First-principles data

Compound & Symmetry & Method & Atomic volume [Å³ per atom] \\
\hline
Cl1 S2 Tl5 & #140 & r²SCAN+rVV10 & 28 \\
I1 O3 & #12 & r²SCAN+D3 & 14 \\
Cl1 Li4 N1 & #166 & r²SCAN+rVV10 & 12 \\
(ICl3O)(Cl2) & Cm & r²SCAN+D4 & 29 \\
K2 O6 Sr5 & #166 & r²SCAN+rVV10 & 19 \\
LiNiFeO3 & C2 & r²SCAN+U & 9 \\
Pr2NiMnO6 double perovskite & - & r²SCAN & 11 \\
Li4 Ni5 O10 & #12 & r²SCAN & 9 \\
As3 Ba1 & #12 & r²SCAN+rVV10 & 27 \\
Ba2 N2 Rh1 & #139 & r²SCAN & 22 \\
Ca1 Ge1 Ir1 & #62 & r²SCAN & 19 \\
Rb3U3Se2S4 & C2/m & GGA-PBE & 29 \\